Simulation summary

We ran RPBE on r²SCAN geometries on interstitial Mg in Ta5N6 in P63/mcm (remark: not checked against measurements) and found that its dissolution energy of Mg, referenced to bulk Mg is 0.18 eV.

We ran r²SCAN+rVV10 on polar o-HfO2 co-doped on the cation sublattice with Sc (12.5%) and Mo (6.25%) (σ = 0, Hf26Sc4Mo2O64 SQS (one configuration), monodomain, direction 1 = longest axis, direction 3 = +P defined from the fluorite structure) (remark: not checked against measurements) and found that its elastic tensor component C44 is 90 GPa, its elastic tensor component C55 is 82 GPa and its elastic tensor component C66 is 122 GPa.

We ran DFT-r2SCAN on Ag on Si's site in zinc-blende SiGe in F-43m (an ordered alloy, net spin 1 μB at charge 0 and 2 μB at charge -1) (remark: the spin is unsure; the carrier changes its orbital on the way; such barriers missed their lab check, and real ones can be far lower) and found that its classical e⁻ capture barrier (CCD curve crossing, q_initial = 0) is 0.65 eV, its Marcus-theory energy barrier to electron capture, initial charge 0 is 0.72 eV and its hole capture barrier from Marcus theory (initial charge state -1) is 0.43 eV.

We ran DFT-PBEsol on the band of the Si-O stretch of OH bonded to Si (the higher in wavenumber of 2 such; 3 modes per cell) at the reacting site before the step O-H* + HfCl4 → O-HfCl3* + HCl on α-quartz SiO2(10-10) surface with 7.6 vicinal silanols/nm² (simulation cell of 1.3 nm²) (remark: such values missed their lab check in r2SCAN+rVV10) and found that its harmonic band position averaged over modes with intensities as weights is 956 cm⁻¹.

We ran DFT-r2SCAN on an O atom (bonded to 4 In at 2.13 to 2.44 Å) in amorphous In-Zn oxide (In:Zn = 5:1) (defect-free, quenched sample 7) (remark: such values missed their lab check; a learned potential made the glass) and found that its electric quadrupole coupling constant C_Q of the O-17 nucleus is 2.14 MHz and its EFG tensor asymmetry is 0.59.

We ran HSE06 on r²SCAN geometries on an O atom (bonded to 4 In; 2.65 Å from the defect) at an O vacancy holding two H (charge 0; as two H on metals; the missing O was bonded to 4 In; nearest metals In at 2.2 Å, In at 2.2 Å, In at 2.2 Å, In at 2.4 Å and In at 3.7 Å) in amorphous In-Ga-O with In:Ga = 3:1 (remark: such values missed their lab check; a learned potential made the glass) and found that its electric quadrupole coupling constant C_Q of the O-17 nucleus is 3.17 MHz.

We ran HSE06 on r²SCAN geometries on MgZnO2 (Pmc21) with Hf on 6.25% of the Mg sites (1.3×10²¹ cm⁻³) (ordered alloy, periodic array of neutral dopants, at the undoped r2SCAN lattice, no spin-orbit coupling) (remark: not checked against measurements) and found that its valence-band shift ΔE_v relative to the undoped crystal, aligned at the host cores is -0.089 eV, its VBM spectral weight is 90 %, its hafnium character of the valence band edge is 0.2 %, its host-core-aligned shift of the conduction band minimum (CBM) with doping is -0.397 eV, its Bloch character retained by the conduction band edge is 99 % and its Hf character of the CBM is 2.4 %.

When the TiSi2(111) surface reaction Si2H6* → SiH3SiH2* + H* (C54 structure, Si-terminated slab, 5.9 at./nm² of preadsorbed I) (A = 1.36 nm²) is calculated with rev-vdW-DF2 (remark: not checked against measurements; the surface itself rearranges; the layer rearranges into a higher form than its reference, and a lower one may exist; the layer has a lower arrangement that the search missed), the ΔE of reaction with adsorbates at infinite separation is -0.22 eV.

We ran PBEsol on HSE06 geometries on the tungsten-oxygen pair (W(Hf)–O(i)) in m-hafnium oxide (charge +1, spin 1/2, about C1 symmetry, nucleus: W with 7 O at 1.87 to 2.29 Å, part of the defect, 3.72 Å from the atom with the most spin) (remark: this charge is never the stable one) and found that its Voronoi atomic spin population ρ is 0.002 electrons.

We ran HSE06 on r²SCAN+rVV10 geometries on HfO2 in the tetragonal P42/nmc structure with Eu replacing 12.5% of the cations, charge-balanced by vacancies on 3.12% of the O sites (cell and ions relaxed to zero stress, single Hf28Eu4O62 SQS cell) (remark: not checked against measurements; the tetragonal cell is distorted, and is tetragonal only on average; 4f levels left out) and found that its ΔE_HOMO relative to the polar Pca2_1 phase, aligned at the anions is 0.08 eV and its conduction band minimum relative to that of the polar Pca21 phase (aligned at the anions) is 0.64 eV.

We ran BEEF-vdW on rev-vdW-DF2 geometries on an ordered monolayer of the phosphonic acid C10H6F17O3P (R-PO(OH)2 → RPO3H* + ½ H2, R = 1H,1H,2H,2H-perfluorodecyl) on unmodified rhenium (0001) (grafting density 3.81 molecules/nm², 1 per simulation cell) (remark: this kind of calculation missed its lab check; such changes were mostly too negative) and found that its coating-induced work function change is -0.32 eV.

When Rh_1 on Zn(0001) is calculated with RPBE (remark: the same calculation in r2SCAN+rVV10 missed its lab check on barriers; the adatom is partly embedded, or the surface buckles under it), the lowest hopping diffusion barrier is 0.476 eV.

We ran r²SCAN+rVV10 on a gain peak (mostly the bend of CH bonded to two C and Ru) in the infrared difference spectrum (after less before, reacting groups only, field normal to the surface, 20 cm-1 line width) of the step RuCp2 → C10H9Ru* + H* (RuCp2 dissociates at a C-H bond of a ring) on Ru(0001) (clean) (simulation cell of 1.0 nm²) (remark: not checked against measurements; the product may have lower forms) and found that its IR intensity increase ΔI per cell, as one line of the same peak height is 2.7 km/mol.

We ran r²SCAN+rVV10 on a neutral Se atom on As's site in clean GaAs(001) with the β2(2×4) reconstruction (surface supercell of 2.55 nm²) (remark: the reference has a trapped carrier, so it depends on that one's depth) and found that its mean bond distance from Se in the top atomic layer to neighbouring host atoms is 2.52 Å, its average Se bond length to host neighbours, 5th atomic layer is 2.53 Å and its mean length of the Se atom's bonds to the host (in the seventh atomic layer) is 2.55 Å.

When originally adsorbate-free NiSi(010) (space group setting Pnma, shortest cell edge b) after an uptake of 28.3 F atoms/nm² (cell area 1.13 nm²) is calculated with r²SCAN+rVV10 (remark: a rebuilt layer, which a real surface needn't reach; from a provisional projection; the starting surface has a lower form), the arithmetic mean of the F-Si ICOHP over added F atoms bonded to 1 Si is -8.99 eV and the ⟨ICOBI⟩(F–Si), added F, CN_Si = 1 is 0.68.

When randomly distributed Ta_Ti substitutional defects in TiN (titanium nitride) in Fm-3m (c = 12.0/100 per lattice site, or 24% relative to Ti sites only) is calculated with DFT-PBEsol, the root-mean-square displacement of atoms from their ideal lattice positions is 0.03 Å and the largest principal strain against the perfect crystal at equal volume, in any cell, uncertain by up to 2 points is 0.2 %.

We ran DD-r²SCAN on chromium replacing titanium in tetragonal strontium titanate (total magnetization (μB): 2 for q = 0, 3 for q = -1) (remark: depends on the cell's size; may include a distortion of the host itself; such values missed their lab check) and found that its emission FWHM at 0 K for electron capture in charge state 0 is 0.59 eV.

We ran DFT-r2SCAN on a Zn atom (neighbours O at 1.94, 1.96 and 1.97 Å; H at 1.69 Å; nearest metal Zn at 2.66 Å; 1.69 Å from the defect) at an O vacancy holding two H (charge 0; as two H on metals; the missing O was bonded to 1 In and 3 Zn; nearest metals In at 2.0 Å, Zn at 2.1 Å, Zn at 2.1 Å, Zn at 2.3 Å and In at 3.3 Å) in amorphous In-Zn-O with In:Zn = 1:3 (remark: not checked against measurements; a learned potential made the glass; with the core hole its sign may differ) and found that its Zn 1s binding energy shift in the initial-state approximation, relative to the Zn mean in the pristine film is 0.03 eV and its initial-state contribution to the Zn 1s binding energy shift, referenced to the same atom with no defect present is 0.24 eV.

When Re_5 cluster on clean Si-Co-Si-trilayer-terminated CoSi2(111) (lowest-energy isomer identified, without surface reaction) is calculated with r²SCAN+rVV10 (remark: this method missed its lab check; rests on an intact structure that is metastable against reacting with the surface; the flat form isn't level), the energy gain per atom on clustering of isolated adatoms (positive if clustering is favourable) is -0.86 eV, the energy per metal atom referenced to the bulk phase of the metal is 1.34 eV, the binding energy per atom relative to free atoms (positive = bound) is 6.62 eV and the fragmentation energy into adsorbed clusters of 3 and 2 atoms is 2.84 eV.

We ran LAK on r²SCAN geometries on an O atom (bonded to 1 In and 3 Zn; to 2 In and 2 Zn without the defect; 2.67 Å from the defect) at an O vacancy holding two H (charge 0; as two H on metals; the missing O was bonded to 2 In and 1 Zn; nearest metals Zn at 1.8 Å, In at 1.9 Å, In at 2.4 Å, In at 3.1 Å and Zn at 3.6 Å) in amorphous In-Zn-O with In:Zn = 1:2 (remark: such values missed their lab check; a learned potential made the glass) and found that its electric quadrupole coupling constant C_Q of the O-17 nucleus is -2.65 MHz.

When a Ge dangling bond (backed by three Ge) near the interface of GeO2 on Ge(111) (0.9 Å into the Ge from interface 2, total charge 0, reaction: Ge• + H2 → Ge-H + H) is calculated with LC-ωPBE (remark: one path at one site in one model; the released atom ends up bonded, not free; not checked against measurements), the activation energy of the forward reaction is 1.27 eV, the barrier height for the reverse reaction is 0.80 eV and the reaction energy, ΔE is 0.47 eV.

When perovskite (SrZrO3)_8 containing 1 Zr-site Sc and 1 O-site F (space group P1, fully optimized lattice, most stable atomic arrangement found) is calculated with r²SCAN+rVV10 (remark: not checked against measurements), the average Sr–ligand bond length is 2.663 Å, the minimum Sr bond distance d_min is 2.502 Å, the effective number of neighbours coordinating strontium is 7.7, the largest deviation of Sr from its ideal lattice site is 0.20 Å, the average Zr–ligand bond length is 2.094 Å and the minimum Zr bond distance d_min is 1.972 Å.

When the band of the scissor of NH2 bonded to Hf (mixed with the scissor of NH2 bonded to Al; 3 modes per cell) at the reacting site before the step N-H* + N-Hf(NH2)3* → (N)2Hf(NH2)2* + NH3 (earlier: HfCl4 binds at N-H and loses Cl as HCl, then NH3 replaces the grafted group's Cl with NH2, releasing HCl (three times)) on (NH2 + H)/AlN(10-10) at full coverage (one NH2 atop each surface Al, one H atop each surface N) (simulation cell of 0.9 nm²) is calculated with r²SCAN+rVV10, the harmonic band position averaged over modes with intensities as weights is 1543 cm⁻¹ and the harmonic frequency of the deuterated isotopologue (D replacing H) is 1144 cm⁻¹.

We ran DFT-r2SCAN on a Ga atom (bonded to 5 O; 3.67 Å from the defect) at an O vacancy holding one H (charge +1; as H on metal; the missing O was bonded to 3 Ga; nearest metals Ga at 1.6 Å, Ga at 1.9 Å, Ga at 2.3 Å, Ga at 3.2 Å and Ga at 3.6 Å) in amorphous Ga-Zn-O with Ga:Zn = 5:1 (remark: not checked against measurements; a learned potential made the glass; includes a lasting rearrangement of the glass; without the cell's charged background, about 0.2 eV higher per unit of positive charge; with the core hole its sign may differ) and found that its Ga 1s binding energy shift in the initial-state approximation, relative to the Ga mean in the pristine film is 0.02 eV and its initial-state contribution to the Ga 1s binding energy shift, referenced to the same atom with no defect present is 0.34 eV.